Calculated properties

monolayer Ga2Te3 in the α-In2Se3 structure, 1×2 supercell search minimum, cell fixed to the polar form, space group P1 by r2SCAN+rVV10 (remark: not checked against measurements; the polar form is unstable; only roughly relaxed, and may have returned to the polar or another known form) → magnitude of the electrostatic potential step across it 0.92 V, thickness between its outer atomic planes 7.31 Å